{"formula": "Ni₂CuZn", "sg": "C2/m", "case": "at the lattice parameters of Ir₂CuZn", "xc": "r²SCAN", "remark": "without LO-TO splitting", "highest Γ-point phonon frequency [cm-1]": 191}
{"formula": "ZrRhPt", "sg": "P6₃/mmc", "xc": "HSE", "calculated band gap E_g [eV]": 0.00}
{"formula": "FeIr₃", "sg": "P4/mmm", "xc": "LDA", "cell volume per atom [Å^3/atom]": 13.1}
{"formula": "Sc₃N", "sg": "R3̄c", "xc": "GGA-PBEsol", "cell volume per atom [Å^3/atom]": 17.5}
{"formula": "GdSiO", "sg": "C2/m", "xc": "r2SCANh", "cell volume per atom [Å^3/atom]": 17.8}
{"formula": "ordered In₀.₅Ga₀.₅P", "sg": "Cm", "observed": "In0.5Ga0.5P (alloy, F-43m): band gap 1.98 eV", "xc": "r2SCAN+D4", "calculated band gap E_g [eV]": 1.41}
{"formula": "VPSe", "sg": "Immm", "xc": "HSE", "remark": "doubtful", "cell volume per atom [Å^3/atom]": 15.2}
{"formula": "ordered Ge₀.₁₂₅Si₀.₈₇₅", "sg": "Pmm2", "case": "uniaxial strain ε = +2% along [001]", "xc": "r²SCAN", "longest Si bond length in the first coordination shell [Å]": 2.406, "average transverse strain [%]": -0.508}
{"formula": "TaTi₃C₂N₂", "sg": "I4/mmm", "xc": "HSE", "calculated band gap E_g [eV]": 0.00}
{"formula": "InB₄NAs₄", "sg": "R3m", "xc": "LDA", "cell volume per atom [Å^3/atom]": 13.8}
{"formula": "PdMn₇", "sg": "Fm3̄m", "case": "under biaxial strain of -3% in the (001) plane", "xc": "SevenNet-l3i5 (machine-learned potential)", "cell volume per atom [Å^3/atom]": 11.0}
{"formula": "Na₂Ag₂Cl₃Br", "sg": "P4/mmm", "xc": "r2SCAN+D3(BJ)-ATM", "electron band mass [m₀]": 0.31}
{"formula": "ZnCd₃SSe₂Te", "sg": "Cm", "case": "uniaxial strain ε = +3% along [010]", "xc": "PET-OMat-S (machine-learned potential)", "cell volume per atom [Å^3/atom]": 29.0}
{"formula": "SrGaBS₄", "sg": "P4/nbm", "xc": "GGA-PBEsol", "K_0 [GPa]": 41}
{"formula": "Ba₂H₃Cl", "sg": "P3̄m1", "xc": "GGA-PBEsol", "remark": "doubtful", "harmonic mean of the directional hole effective masses [m₀]": 0.346}
{"formula": "TaRhPt", "sg": "P6₃/mmc", "xc": "GGA-PBEsol", "lowest zone-centre optic mode frequency (negative when imaginary) [cm-1]": 77.04}
{"formula": "Mg₄AgAl", "sg": "I422", "xc": "BEEF-vdW", "density of states within about 0.2 eV of the Fermi energy [states/eV per atom]": 0.443}
{"formula": "AgCuZnSiSe₄", "sg": "I4̄", "xc": "AM05", "cell volume per atom [Å^3/atom]": 22.3}
{"formula": "Cs₂ZnF₅", "sg": "P4/mmm", "case": "(001)-plane biaxial strain: +2%, cell clamped out of plane", "xc": "HSE", "remark": "without LO-TO splitting", "highest Γ-point phonon frequency [cm-1]": 463}
{"formula": "W₄AlGe", "sg": "I422", "xc": "SCAN+rVV10", "ΔE_f [eV atom⁻¹]": 0.22}
{"formula": "Ca₅Mg", "sg": "P4/mmm", "xc": "r²SCAN", "lattice constant a [Å]": 3.992, "c [Å]": 14.82, "calculated density [g cm⁻³]": 1.580, "mean NN distance [Å]": 3.678, "average bond length from Mg to its 8 closest atoms [Å]": 3.432}
{"formula": "NaAg₂InCl₆", "sg": "R3", "xc": "LDA", "cell volume per atom [Å^3/atom]": 22.3}
{"formula": "Y₃InO", "sg": "Pm3̄m", "xc": "WC", "density of states within about 0.2 eV of the Fermi energy [states/eV per atom]": 0.551}
{"formula": "Ta3RuN4", "sg": "P-6m2", "xc": "r²SCAN", "calculated band gap E_g [eV]": 0.00}